DFT results

PBEsol run on AgTaNbMo3 [Cmm2] finished: formation energy per atom = 0.10 eV/atom
optB88-vdW run on VMoSSe3 [P3m1] (remark: doubtful: it includes the strain energy of another functional's geometry) finished: formation energy per atom = -0.78 eV/atom